Q: What does B2GP-PLYP-D3(BJ)//ωB97X-D3(BJ) give for the gas-phase dissociative ionization e⁻ + SiH3(dmae) → SiH2(dmae)⁺ + H + 2 e⁻ (dmae: 2-dimethylaminoethoxo) (remark: not checked against measurements)?
A: The 0 K thermochemical threshold energy is 8.08 eV.